We ran r2SCAN ΔSCF on r2SCAN+rVV10 geometries on a surface Mo atom (bonded to 2 O and 10 Mo, and to O of the adsorbate; 1.1 Å below the adsorbate-free surface's top heavy atom) beside intact adsorbed AlMe2(OiPr) on Mo(110) with half a monolayer of O adsorbed at three-fold hollows in a (2×1) pattern (surface concentration Γ = 0.89 nm⁻²) (remark: its lab check passed, but had no case like this; at best metastable, as a reacted form is lower) and found that its Mo 3d5/2 core-level binding energy (CLBE, Fermi-level reference, aligned to one measured peak) is 228.38 eV, its binding energy offset of the molybdenum 3d5/2 photoemission peak from the substrate's own peak is 0.48 eV, its Mo 3d5/2 XPS shift due to initial-state effects, measured from the substrate's own peak is 0.57 eV and its ΔBE_final(Mo 3d5/2) vs. substrate peak is -0.09 eV.